DFT results

Nb2O5 [Pbam] / DFT (PBE) / density 3.533 g/cm³ / mean distance to the nearest neighbour 1.855 Å / lattice constant a 5.740 Å / lattice constant b 12.13 Å / lattice constant c 3.588 Å / mean distance from Nb to its 5 nearest neighbours 1.940 Å; vs observed: Nb2O5 (phase not stated): density 4.7 g/cm³
FePtNi(11-20) [P3m1, no. 156], 5.3 Å thin film / DFT-LDA / computed band gap 0.00 eV
ScAlN2 [R-3m], (11-20) surface, 7.6 Å film / SCAN / electron affinity 2.79 eV
W2MoS4Se2 [Cm] / PBE+D3(BJ) / mean spacing of the layers 6.152 Å